HSE06 gives Ti substituting for Al (site 3 of 4) in InAl4Sb5 (Cm) (1 in 12) a computed E_gap (HOMO-LUMO) of 0.799 eV, a net spin magnetization integrated over the cell of 1 μ_B and a maximum site-projected spin moment of 0.921 μ_B.

PBEsol predicts that neutral Sn on the Zn site (Sn_Zn) in chalcopyrite zinc tin antimonide (32-atom simulation cell) has a computed E_gap (HOMO-LUMO) of 0.000 eV.